Relaxed structures from a DFT study of N on P's site at the In core of the 30° Shockley partial in InP (F-43m)

They can include metastable forms and reference structures, such as a clean host or a free molecule. Learned potentials proposed many of the starting structures, and made any amorphous part.

The defect in the dipole's cell (In288NP287, charge +2), relaxed in r2SCAN:
576
Lattice="22.3452 -20.4671 0.9988 21.172 20.4671 -0.9253 0 0 16.707" pbc="T T T"
P 13.004 9.8 -0.404
P 27.514 9.778 -0.256
In 29.913 10.633 -0.348
In 15.423 10.665 -0.289
P 15.446 13.242 -0.282
In 17.966 3.842 -0.152
P 17.891 6.396 -0.226
P 25.142 6.373 -0.191
In 20.311 7.229 -0.188
In 27.542 7.227 -0.246
P 20.283 9.785 -0.207
In 22.697 10.629 -0.201
P 22.7 13.185 -0.165
In 17.886 14.044 -0.182
In 25.106 14.035 -0.2
P 22.81 2.966 -0.102
In 25.209 3.82 -0.122
P 17.963 16.604 -0.088
P 25.13 16.59 -0.118
In 20.387 17.473 -0.067
In 15.86 0.444 0.037
In 22.951 0.414 0.031
P 13.522 -0.48 0.14
In 20.704 -2.982 0.174
In 13.55 -3.035 0.293
In 27.99 -2.996 0.259
P 30.524 -7.24 0.403
P 32.975 -3.769 0.406
In 11.179 -6.569 0.481
In 32.942 -6.351 0.505
P 11.229 -4.054 0.493
P 8.741 -7.293 0.616
In 6.348 -3.009 0.736
In 35.406 -2.928 0.855
P 6.386 -0.446 0.868
In 4.052 0.466 0.987
P 35.568 -0.378 1.125
P 42.895 -0.43 1.068
In 40.491 0.434 1.12
P 4.404 3 1.242
In 6.857 3.829 1.305
P 6.918 6.386 1.421
In 35.929 3.862 1.471
P 35.975 6.414 1.54
P 9.972 -0.639 1.633
In 9.357 7.199 1.619
P 11.891 2.923 1.718
P 33.521 3.111 1.685
In 31.148 7.276 1.695
P 31.137 9.819 1.723
In 11.791 10.662 1.672
In 14.3 3.829 1.846
P 14.241 6.389 1.765
P 28.765 6.382 1.829
In 16.662 7.243 1.848
P 16.643 9.807 1.811
In 26.31 10.629 1.841
In 28.819 3.828 1.905
P 21.524 6.378 1.908
In 23.933 7.225 1.899
P 23.904 9.78 1.885
In 19.069 10.636 1.877
P 19.086 13.196 1.91
P 26.306 13.183 1.875
In 21.503 14.047 1.929
P 31.259 -0.472 2.03
P 19.183 2.981 1.959
P 26.429 2.964 1.965
In 21.595 3.824 1.977
P 21.561 16.606 2.018
In 23.975 17.469 1.994
P 24.185 -0.445 2.121
In 12.242 0.41 2.143
In 19.354 0.431 2.14
In 26.58 0.413 2.094
In 21.927 -16.622 2.235
P 16.953 -0.424 2.187
P 19.509 -17.484 2.275
P 21.999 -14.066 2.328
In 24.418 -13.215 2.337
In 21.995 -6.394 2.341
P 21.928 -3.838 2.267
In 17.105 -2.977 2.3
In 24.339 -2.997 2.279
In 33.5 0.646 2.313
In 17.202 -13.194 2.385
P 24.44 -10.657 2.371
P 17.202 -10.643 2.42
In 19.611 -9.794 2.372
In 26.862 -9.817 2.419
P 26.851 -7.256 2.391
P 19.584 -7.239 2.357
In 14.756 -6.402 2.446
P 29.226 -3.853 2.375
P 14.712 -3.846 2.407
In 31.641 -2.979 2.422
In 29.27 -6.414 2.471
In 9.964 -3.105 2.475
P 31.724 -10.691 2.567
In 12.376 -9.815 2.566
P 12.36 -7.269 2.607
P 34.16 -7.227 2.615
In 7.536 -6.441 2.713
In 36.59 -6.398 2.819
P 7.56 -3.889 2.774
In 7.814 0.426 2.803
P 36.649 -3.832 2.914
In 39.099 -3.012 3.003
P 2.945 -0.437 3.086
In 0.554 0.435 3.132
P 39.332 -0.46 3.204
In 36.952 0.394 3.256
P 8.13 2.925 3.378
P 37.091 2.962 3.539
In 34.784 7.262 3.648
In 10.589 3.721 3.747
P 10.581 6.306 3.73
In 32.375 3.989 3.799
P 32.353 6.511 3.789
In 12.997 7.21 3.838
P 13.003 9.785 3.779
In 29.929 10.652 3.825
In 27.555 7.237 3.921
P 27.528 9.79 3.918
In 15.427 10.638 3.899
P 15.451 13.205 3.919
P 15.525 2.975 3.972
P 30.04 2.965 3.977
In 17.95 3.829 4.03
In 25.218 3.822 4.048
P 17.881 6.389 3.952
P 25.155 6.377 3.983
In 20.303 7.227 3.989
P 20.281 9.786 3.968
In 22.697 10.636 3.974
P 22.709 13.197 4.009
In 17.879 14.038 4.002
In 25.121 14.053 3.976
P 22.82 2.969 4.072
P 17.939 16.598 4.096
P 25.185 16.615 4.057
In 20.362 17.462 4.116
P 27.743 -0.458 4.223
P 20.592 -0.434 4.216
In 15.665 0.429 4.238
In 22.987 0.419 4.205
In 30.123 0.393 4.158
P 23.118 -17.478 4.322
In 25.544 -16.616 4.334
In 18.315 -16.622 4.376
P 25.623 -14.06 4.43
In 20.799 -13.207 4.423
P 23.206 -7.245 4.438
In 18.381 -6.392 4.448
P 25.562 -3.851 4.387
P 18.322 -3.839 4.382
In 20.723 -2.987 4.352
In 27.976 -3.004 4.434
P 13.225 -0.434 4.368
P 18.388 -14.064 4.461
In 28.05 -13.216 4.501
P 28.087 -10.652 4.519
P 20.812 -10.65 4.459
In 16.007 -9.798 4.52
In 23.227 -9.802 4.456
P 15.979 -7.248 4.516
In 25.624 -6.409 4.468
In 13.478 -2.985 4.474
P 13.609 -10.665 4.613
In 30.514 -9.808 4.634
P 30.529 -7.232 4.576
P 32.985 -3.738 4.562
In 11.117 -6.36 4.669
In 32.946 -6.328 4.671
P 11.061 -3.77 4.686
P 8.737 -7.263 4.792
In 6.431 -3.002 4.905
In 35.448 -2.974 5.014
P 6.713 -0.44 4.995
In 4.262 0.425 5.133
In 33.6 0.649 5.13
P 42.866 -0.445 5.273
In 40.486 0.434 5.334
P 35.849 -0.466 5.436
P 4.433 2.979 5.408
In 6.876 3.811 5.462
P 6.927 6.375 5.585
In 35.957 3.901 5.651
P 35.988 6.441 5.727
In 9.36 7.2 5.788
In 11.79 10.667 5.845
P 11.84 2.888 5.926
P 33.572 3.099 5.854
P 14.227 6.365 5.95
In 31.14 7.303 5.891
P 31.135 9.839 5.909
In 14.272 3.799 6.036
In 28.811 3.838 6.037
P 28.763 6.392 6.006
In 16.652 7.229 6.03
P 16.64 9.795 6.003
In 26.31 10.622 6.013
P 19.19 2.981 6.13
P 26.425 2.968 6.145
In 21.601 3.823 6.149
P 21.527 6.378 6.08
In 23.936 7.222 6.069
P 23.903 9.777 6.057
In 19.067 10.631 6.055
P 19.087 13.192 6.089
P 26.299 13.174 6.053
In 21.505 14.047 6.104
P 31.494 -0.378 6.239
P 21.565 16.607 6.189
In 23.978 17.479 6.154
P 16.975 -0.433 6.285
P 24.169 -0.445 6.323
In 19.37 0.43 6.277
In 26.556 0.417 6.299
In 21.921 -16.615 6.418
P 19.506 -17.48 6.455
P 21.999 -14.059 6.506
In 24.415 -13.201 6.516
P 24.444 -10.643 6.547
P 19.585 -7.234 6.543
In 21.996 -6.392 6.524
P 14.713 -3.856 6.533
P 21.93 -3.837 6.455
P 29.259 -3.823 6.54
In 17.105 -2.985 6.456
In 24.341 -2.997 6.463
In 17.218 -13.183 6.564
P 17.208 -10.634 6.606
In 19.617 -9.789 6.554
In 26.867 -9.803 6.599
P 26.864 -7.24 6.567
In 14.762 -6.41 6.602
In 29.287 -6.391 6.642
In 31.672 -2.918 6.581
In 12.103 0.403 6.563
P 31.725 -10.69 6.74
In 12.384 -9.829 6.695
P 12.365 -7.282 6.694
P 34.158 -7.221 6.785
In 7.53 -6.458 6.903
In 9.928 -3.103 6.914
In 36.593 -6.414 7.012
P 7.529 -3.911 6.993
P 36.65 -3.85 7.112
In 39.094 -3.012 7.197
P 2.969 -0.424 7.192
In 7.674 0.444 7.225
In 0.567 0.435 7.283
P 39.341 -0.461 7.443
In 36.985 0.448 7.545
P 8.087 2.964 7.578
P 9.928 -0.629 7.736
P 37.111 2.996 7.731
In 34.781 7.284 7.827
In 10.559 3.745 7.942
In 32.353 3.944 7.914
P 10.573 6.326 7.91
P 32.365 6.475 7.961
In 12.994 7.222 8.015
P 13.003 9.8 7.955
In 29.914 10.632 8.015
P 15.554 2.979 8.145
P 30.01 3.009 8.147
P 17.891 6.396 8.128
In 27.546 7.227 8.099
P 20.283 9.785 8.144
P 27.515 9.777 8.097
In 22.697 10.629 8.148
In 15.427 10.653 8.088
P 15.451 13.227 8.123
In 17.965 3.843 8.201
In 25.212 3.821 8.225
P 25.145 6.374 8.162
In 20.311 7.229 8.162
P 22.7 13.185 8.184
In 17.887 14.042 8.183
In 25.106 14.035 8.151
P 25.13 16.589 8.232
In 30.179 0.467 8.259
P 22.813 2.968 8.252
P 17.96 16.604 8.278
In 20.386 17.472 8.296
P 20.549 -0.427 8.403
P 27.813 -0.442 8.386
In 15.859 0.444 8.39
In 22.956 0.416 8.397
P 23.123 -17.477 8.496
In 25.552 -16.617 8.496
In 20.706 -2.98 8.529
P 13.522 -0.48 8.493
In 18.345 -16.613 8.566
P 18.398 -14.058 8.643
P 25.626 -14.06 8.598
In 20.808 -13.201 8.603
P 20.822 -10.645 8.637
In 23.236 -9.796 8.636
P 23.22 -7.238 8.615
In 18.368 -6.385 8.628
In 25.638 -6.397 8.644
P 18.299 -3.829 8.561
P 25.586 -3.837 8.564
In 13.55 -3.035 8.645
In 28.005 -2.995 8.602
In 28.057 -13.226 8.668
P 28.089 -10.658 8.694
In 15.993 -9.789 8.699
P 15.96 -7.236 8.698
P 32.964 -3.748 8.737
P 13.584 -10.632 8.796
In 30.514 -9.81 8.809
P 30.526 -7.232 8.752
In 11.179 -6.569 8.833
In 32.942 -6.339 8.844
P 11.228 -4.054 8.845
P 8.742 -7.293 8.973
In 6.348 -3.01 9.087
In 35.41 -3.006 9.19
P 6.387 -0.446 9.221
In 4.054 0.469 9.34
P 42.901 -0.433 9.47
P 35.715 -0.457 9.635
In 40.497 0.429 9.553
P 4.405 3.003 9.594
In 6.859 3.834 9.657
P 6.921 6.392 9.775
In 33.534 0.674 9.902
In 35.994 3.887 9.852
P 35.985 6.428 9.903
P 9.972 -0.638 9.981
P 33.56 3.151 10.022
In 9.36 7.209 9.973
In 11.795 10.681 10.025
P 11.891 2.923 10.071
P 14.242 6.388 10.12
In 31.154 7.27 10.071
P 31.14 9.814 10.09
In 14.301 3.829 10.2
In 28.802 3.849 10.234
P 28.763 6.397 10.188
In 16.665 7.238 10.207
In 23.931 7.227 10.248
P 16.65 9.8 10.18
P 23.903 9.781 10.235
In 19.075 10.631 10.232
In 26.309 10.629 10.192
P 26.306 13.183 10.226
P 19.181 2.98 10.311
P 26.426 2.968 10.323
In 21.592 3.825 10.327
P 21.522 6.379 10.259
P 19.095 13.189 10.267
In 21.511 14.041 10.283
In 23.983 17.467 10.348
P 31.376 -0.429 10.431
P 21.571 16.599 10.372
P 16.949 -0.425 10.54
P 24.206 -0.438 10.486
In 12.242 0.41 10.495
In 19.349 0.431 10.493
In 26.607 0.419 10.469
P 19.514 -17.484 10.649
In 21.933 -16.619 10.601
P 21.936 -3.833 10.622
In 24.349 -2.992 10.634
P 22.003 -14.062 10.685
In 17.218 -13.187 10.742
In 24.423 -13.208 10.694
P 24.449 -10.648 10.726
In 19.617 -9.789 10.727
P 19.588 -7.235 10.711
P 26.869 -7.239 10.745
In 22 -6.389 10.695
P 29.261 -3.822 10.726
In 17.104 -2.978 10.654
P 17.207 -10.638 10.775
In 26.871 -9.803 10.774
In 14.755 -6.403 10.798
In 29.291 -6.392 10.824
P 14.71 -3.847 10.761
In 9.963 -3.104 10.827
In 31.69 -2.978 10.794
P 31.73 -10.677 10.92
In 12.378 -9.817 10.912
P 12.359 -7.271 10.958
P 34.166 -7.199 10.963
In 7.535 -6.439 11.067
P 7.56 -3.888 11.126
In 36.586 -6.351 11.208
In 7.819 0.429 11.152
P 36.627 -3.759 11.326
In 39.097 -3.006 11.364
P 2.967 -0.44 11.448
In 0.584 0.437 11.503
P 39.214 -0.445 11.624
P 8.133 2.929 11.729
In 36.803 0.375 11.925
P 37.071 2.948 11.957
In 34.782 7.27 12.001
In 10.592 3.726 12.099
P 10.584 6.313 12.082
P 13.005 9.796 12.129
In 32.35 3.909 12.16
P 32.373 6.441 12.15
In 13 7.217 12.19
In 29.926 10.655 12.182
P 15.525 2.974 12.326
P 30.004 2.997 12.337
P 17.884 6.383 12.307
P 25.147 6.383 12.336
In 20.305 7.224 12.343
In 27.545 7.245 12.276
P 20.286 9.782 12.323
P 27.524 9.796 12.272
In 22.7 10.634 12.328
In 15.426 10.652 12.257
P 15.455 13.225 12.282
In 25.126 14.051 12.329
P 22.813 2.971 12.423
In 17.95 3.824 12.384
In 25.207 3.83 12.399
P 22.716 13.193 12.363
In 17.89 14.039 12.355
P 17.95 16.596 12.445
P 25.192 16.613 12.41
In 30.197 0.467 12.535
In 20.375 17.455 12.468
P 20.587 -0.435 12.567
P 27.826 -0.444 12.585
In 15.661 0.428 12.591
In 22.979 0.421 12.553
P 23.131 -17.474 12.682
In 25.555 -16.609 12.689
P 18.321 -3.839 12.735
P 25.58 -3.839 12.741
In 20.722 -2.987 12.704
P 13.221 -0.434 12.721
In 18.323 -16.641 12.754
P 18.381 -14.077 12.823
P 25.631 -14.051 12.785
In 20.796 -13.211 12.778
P 20.813 -10.651 12.813
In 23.229 -9.8 12.81
P 23.214 -7.24 12.791
In 18.38 -6.393 12.802
In 25.634 -6.4 12.82
In 13.476 -2.985 12.827
In 27.999 -3 12.788
In 28.058 -13.202 12.854
P 28.101 -10.636 12.873
In 16.004 -9.799 12.874
P 15.977 -7.25 12.869
P 30.559 -7.195 12.93
P 33.05 -3.66 12.933
P 13.602 -10.661 12.966
In 30.53 -9.781 12.987
In 11.116 -6.36 13.021
In 32.985 -6.281 13.026
P 11.059 -3.769 13.039
P 8.736 -7.261 13.147
In 6.436 -3.001 13.257
P 6.731 -0.44 13.348
In 35.479 -2.671 13.403
In 4.286 0.428 13.486
P 42.869 -0.451 13.625
N 35.701 -0.406 13.74
In 40.492 0.424 13.681
P 4.443 2.982 13.761
In 6.884 3.817 13.814
P 6.933 6.381 13.937
In 35.984 3.964 14.04
P 35.974 6.482 14.094
In 9.365 7.209 14.14
In 33.814 0.524 14.177
P 33.615 3.04 14.207
In 31.145 7.28 14.241
In 11.797 10.68 14.195
P 11.841 2.889 14.279
P 14.228 6.366 14.3
P 16.645 9.793 14.349
P 31.135 9.821 14.255
In 14.272 3.799 14.388
In 28.782 3.856 14.421
P 21.525 6.377 14.436
P 28.755 6.402 14.359
In 16.653 7.227 14.382
In 23.933 7.224 14.426
P 23.902 9.778 14.414
In 19.071 10.628 14.407
In 26.308 10.623 14.37
P 19.095 13.188 14.44
P 26.3 13.175 14.41
P 19.188 2.979 14.485
P 26.408 2.967 14.493
In 21.598 3.824 14.504
In 21.512 14.042 14.457
P 21.574 16.602 14.541
In 23.986 17.477 14.506
P 16.971 -0.434 14.638
P 31.521 -0.434 14.614
In 19.365 0.429 14.628
In 26.555 0.417 14.636
P 24.168 -0.445 14.66
P 19.52 -17.492 14.82
In 21.931 -16.612 14.774
P 21.93 -3.837 14.806
In 17.103 -2.986 14.809
In 24.341 -2.996 14.813
P 21.998 -14.058 14.861
In 17.221 -13.177 14.924
In 24.416 -13.199 14.87
P 24.446 -10.642 14.901
In 19.616 -9.788 14.907
P 19.584 -7.234 14.895
P 26.868 -7.238 14.92
In 21.996 -6.392 14.876
P 14.711 -3.857 14.886
P 29.257 -3.826 14.905
In 12.103 0.404 14.918
P 17.205 -10.63 14.96
In 12.377 -9.825 15.049
In 26.869 -9.801 14.952
P 12.362 -7.28 15.047
In 14.76 -6.411 14.956
In 29.292 -6.397 15
In 31.684 -2.996 14.971
P 31.732 -10.678 15.092
P 34.163 -7.201 15.139
In 7.529 -6.454 15.257
In 36.575 -6.33 15.333
P 7.53 -3.908 15.348
In 9.928 -3.103 15.269
P 36.632 -3.734 15.444
In 39.107 -3.006 15.541
P 2.987 -0.427 15.536
In 0.591 0.436 15.619
In 7.68 0.446 15.581
P 39.231 -0.448 15.725
In 36.814 0.351 15.67
P 8.089 2.965 15.932
P 9.931 -0.63 16.095
P 37.08 2.924 16.06
In 34.76 7.299 16.202
In 10.56 3.746 16.295
In 32.354 3.889 16.314
P 10.575 6.327 16.261
P 32.362 6.435 16.299
In 12.995 7.222 16.365
P 15.554 2.979 16.499
P 29.996 2.992 16.49
In 30.164 0.454 16.643
P 27.788 -0.449 16.712
P 23.134 -17.478 16.847
In 25.56 -16.617 16.848
P 20.545 -0.429 16.751
In 18.308 -16.639 16.909
P 25.628 -14.06 16.95
P 18.298 -3.831 16.913
P 25.575 -3.845 16.915
P 18.384 -14.078 16.996
In 20.795 -13.213 16.957
In 28.058 -13.228 17.021
P 20.814 -10.654 16.99
P 28.088 -10.662 17.047
In 23.229 -9.803 16.989
P 23.214 -7.245 16.967
In 18.366 -6.387 16.981
In 25.631 -6.404 16.997
In 15.989 -9.79 17.055
P 15.957 -7.236 17.051
P 13.575 -10.622 17.151
In 30.514 -9.816 17.164
